According to rSCAN, LiMgIn2 [F-43m] has a density of states within about 0.2 eV of the Fermi energy of 0.459 states/eV per atom and an avg. Fermi velocity v_F of 9.594 10⁵ m/s.
At the PBEsol level, Hg4Ni [Im-3m] (at p = 4.5 GPa) shows a frequency of the lowest Γ-point optical mode (negative values denote imaginary frequencies) of 30.74 cm^-1.
According to MACE-MPA-0 (machine-learned potential), Ni3Mg2P [R-3m] has a cell volume per atom of 12.9 Å³ per atom.
At the PET-MAD-S 1.6 (machine-learned potential) level, InBN2 [P-4m2] shows a frequency of the lowest Γ-point optical mode (negative values denote imaginary frequencies) of 244.4 cm^-1.
At the PET-OMAD-S (machine-learned potential) level, cubic perovskite magnesium metastannate shows a cell volume per atom of 12.7 Å³ per atom.
At the PBEsol level, Ni3PdSi4 [Pm] (+2.4% strain applied along the [001] axis) shows a density of states within about 0.2 eV of the Fermi energy of 0.311 states/eV per atom, a total energy per atom referenced to zero strain of 2.632 meV atom⁻¹ and a σ (uniaxial, tension positive) of 3.193 GPa.
According to WC, HgTe [P3221] has an E_form of -0.09 eV atom⁻¹. As measured, HgTe (cubic, F-43m) has a formation enthalpy of -0.167 eV/atom (298 K).
At the PBEsol level, MgLa2TiO6 [P21/c] (+1.6% uniaxial strain along [100], other dimensions held) shows a m_e* of 2.10 mₑ.
At the PBEsol level, InSbOF5 [C2/m] shows a unit-cell parameter a of 9.362 angstrom, a length of lattice vector b of 7.053 angstrom, a unit-cell edge length c of 8.364 angstrom, a mass density of 4.580 g/cm^3, an avg. NN distance r_NN of 1.982 angstrom and a conventional unit-cell parameter β of 114.1 degrees.
At the PW91 level, B2 table salt [Pm-3m] shows a hole effective mass (harmonic mean over directions) of 1.287 mₑ.
At the MACE-MPA-0+D3(BJ) (machine-learned potential) level, InGaTe2 [P-6m2] shows an E_form of -0.29 eV atom⁻¹.
According to RPBE, zinc-blende tantalum monocarbide has a density of states within about 0.2 eV of the Fermi energy of 0.366 states/eV per atom and an avg. Fermi velocity v_F of 6.822 10⁵ m/s.